r2SCAN-D4//ωB97X-D3(BJ) gives the gas-phase dissociative electron attachment e⁻ + ZrH2F2 → ZrH2F⁻ + F (remark: not checked against measurements; a ground state's spin is unsure) a 0 K thermochemical threshold energy of 6.07 eV.
PBE0-D3(BJ)//ωB97X-D3(BJ) predicts that O⁺ fragment ion production via e⁻ + AsOBr3 → AsBr3 + O⁺ + 2e⁻ in the gas phase (remark: not checked against measurements) has a 0 K thermochemical threshold energy of 16.75 eV.
B2GP-PLYP-D3(BJ)//ωB97X-D3(BJ) predicts that electron-impact ion-pair formation from gas-phase CH2I2 giving CH2I⁺ and I⁻ (remark: not checked against measurements) has a 0 K thermochemical threshold energy of 7.51 eV.
ωB97M-V//ωB97X-D3(BJ) gives the gas-phase dissociative ionization e⁻ + Sn(CH2Ph)Cl3 → SnCl3⁺ + CH2Ph + 2 e⁻ (remark: not checked against measurements) a 0 K thermochemical threshold energy of 11.09 eV.
ωB97M-V//ωB97X-D3(BJ) gives the gas-phase dissociative electron attachment e⁻ + HfCpF2 → HfCpF⁻ + F (remark: not checked against measurements) a 0 K thermochemical threshold energy of 6.16 eV.
ωB97M-V//ωB97X-D3(BJ) predicts that the gas-phase ion-pair formation e⁻ + GaMe → Ga⁺ + CH3⁻ + e⁻ (remark: not checked against measurements) has a 0 K thermochemical threshold energy of 8.53 eV.
B2GP-PLYP-D3(BJ)//ωB97X-D3(BJ) predicts that the gas-phase dissociative electron attachment e⁻ + AlH(NMe2) → Al(NMe2) + H⁻ (remark: not checked against measurements) has a 0 K thermochemical threshold energy of 1.23 eV.
r2SCAN-D4//ωB97X-D3(BJ) predicts that the gas-phase dissociative electron attachment e⁻ + PhEt → CH2Ph⁻ + CH3 (parent molecule: ethylbenzene) (remark: not checked against measurements) has a 0 K thermochemical threshold energy of 2.11 eV.
r2SCAN-D4//ωB97X-D3(BJ) predicts that the gas-phase dissociative electron attachment e⁻ + GaH(NH2)2 → Ga(NH2)2⁻ + H (remark: not checked against measurements) has a 0 K thermochemical threshold energy of 2.07 eV.
ωB97M-V//ωB97X-D3(BJ) gives the gas-phase dissociative ionization e⁻ + ZnMe2(PMe3) → ZnMe(PMe3) + CH3⁺ + 2 e⁻ (remark: not checked against measurements) a 0 K thermochemical threshold energy of 12.90 eV.
r2SCAN-D4//ωB97X-D3(BJ) gives the gas-phase dissociative electron attachment e⁻ + c-C4H2F4 → C4HF4⁻ (SMILES FC1(F)[C]=CC1(F)F) + H (parent molecule: 3,3,4,4-tetrafluorocyclobutene) (remark: not checked against measurements) a 0 K thermochemical threshold energy of 2.28 eV.
ωB97M-V//ωB97X-D3(BJ) gives F⁺ fragment ion production via e⁻ + FeF2(CO)4 → FeF(CO)4 + F⁺ + 2e⁻ in the gas phase (remark: not checked against measurements; the double hybrid and the other functionals disagree; a ground state's spin is unsure) a 0 K thermochemical threshold energy of 20.94 eV.